With optB88-vdW//r2SCAN+rVV10, we obtain for the reaction C2H6ClOSi* + H* → C2H7ClOSi at a full inhibitor layer of dichlorodimethylsilane (bound by SiMe2Cl2 + H* → SiC2H6Cl* + HCl; 3.3 per nm²) on a-HfO2 slab with 6.7 surface OH per nm² (slab cell with a surface area of 1.19 nm²) (remark: r2SCAN+rVV10 missed its lab check on layers' densities and losses; one patch of a glass that a learned potential made) a reaction energy before product desorption of 0.43 eV, a reaction energy including product desorption of 1.48 eV and an energy cost of desorbing the volatile by-product of 1.05 eV.

Calculations on the reaction O-[C3H9Si]* + SiH(NMe2)3 → O-SiH(NMe2)2* + [C3H9Si]NMe2 (SiH(NMe2)3 = tris(dimethylamino)silane) at a full inhibitor layer of (dimethylamino)trimethylsilane (bound by SiMe3(NMe2) + H* → SiC3H9* + C2H7N; 0.7 per nm²) on methylated a-SiO2 (SiOCH model) with 2.8 Si-CH3 and 1.4 OH per nm² (slab cell with a surface area of 1.45 nm²) with r2SCAN+rVV10 (remark: not checked against measurements; one patch of a glass that a learned potential made; the slab may have a lower form) yield a reaction energy with the products still adsorbed, referenced to the separated reactants of -0.41 eV and a reaction energy from the separated reactants to the separated products of -0.10 eV.

Calculations on MoCl5 adsorbed on a full inhibitor layer of benzoic acid (bound by PhCOOH → C7H5O2* + ½ H2; 5.6 per nm²), less one molecule per cell, on bare TiN(100) surface (slab cell with a surface area of 1.78 nm²) with transition-state theory on rev-vdW-DF2//r2SCAN+rVV10 (remark: not checked against measurements; each molecule is taken to wait as the bound ion; the adsorbed precursor is ionized, so this holds only at about one per cell; with estimated vibrations) yield an Arrhenius activation energy Ea,des for desorption of the intact molecule, T = 400 °C of 1.45 eV, a log10(k_des/s⁻¹) for molecular desorption at 250 °C of 2.9, a log10(k_des/s⁻¹) for molecular desorption at 400 °C of 6.0 and a log10(k_des/s⁻¹) for molecular desorption at 550 °C of 8.0.

With r2SCAN+rVV10, we obtain for the reaction Hf(NMe2)4 → C8H23HfN4* + H* (by C-H scission; Hf(NMe2)4 = tetrakis(dimethylamido)hafnium) at a full inhibitor layer of dichlorodimethylsilane (bound by SiMe2Cl2 → SiC2H6* + 2 Cl*; 2.0 per nm²), less one molecule per cell, on clean tungsten (110) surface (slab cell with a surface area of 1.48 nm²) a Bader atomic charge of the W atom taking part in the reaction, at the transition state of 0.14 e, a Bader atomic charge of the C atom taking part in the reaction, at the transition state of 0.53 e and a Bader atomic charge of the H atom taking part in the reaction, at the transition state of -0.31 e.

Calculations on the reaction Ru(EtCp)2 → C14H17Ru* + H* (by C-H scission; Ru(EtCp)2 = bis(ethylcyclopentadienyl)ruthenium) at a full inhibitor layer of isopropanol (bound by iPrOH → C3H7O* + ½ H2; 3.4 per nm²) on clean copper (111) surface (in-plane cell area 1.48 nm², pressure of the gas 10 Pa) with transition-state theory on r2SCAN+rVV10 (remark: not checked against measurements; assumes that the H is carried off; the inhibitors move aside, over an unknown barrier; with estimated vibrations) yield a common logarithm of the net per-site reaction rate in s⁻¹ at 150 °C, competition from other reactions ignored of -14.7, a common logarithm of the net per-site reaction rate in s⁻¹ at 250 °C, competition from other reactions ignored of -12.0 and a common logarithm of the net per-site reaction rate in s⁻¹ at 350 °C, competition from other reactions ignored of -10.1.

Calculations on H2 adsorbed on amorphous MoO3 with 4.1 OH per nm² (a model of molybdenum's native oxide), carrying the product of O-H* + Mo(NtBu)2(NMe2)2 → O-Mo(NtBu)2(NMe2)* + HNMe2 (slab cell with a surface area of 1.46 nm²) with rev-vdW-DF2//r2SCAN+rVV10 (remark: not checked against measurements; one patch of a glass that a learned potential made) yield an energy of molecular adsorption, with negative values meaning bound of -0.10 eV.

With r2SCAN+rVV10, we obtain for the reaction SiMe3(NMe2) → SiMe3* + NMe2* (SiMe3(NMe2) = (dimethylamino)trimethylsilane) on bare c-TaN(100) (distorted) (slab cell with a surface area of 1.54 nm²) (remark: the ideal slab's distortion is peculiar to this cell; the saddle may be that of another motion) a Bader atomic charge of the Si atom taking part in the reaction, at the transition state of 2.95 e and a Bader atomic charge of the N atom taking part in the reaction, at the transition state of -1.38 e.

Calculations on MoCl5 adsorbed on a full inhibitor layer of (dimethylamino)trimethylsilane (bound by SiMe3(NMe2) + H* → SiC3H9* + C2H7N; 3.4 per nm²) on Si(100)-(2×1) surface with one OH and one H per dimer and all OH groups aligned on one side of the row (slab cell with a surface area of 1.18 nm²) with rev-vdW-DF2//r2SCAN+rVV10 (remark: not checked against measurements) yield an energy of molecular adsorption, with negative values meaning bound of -0.61 eV.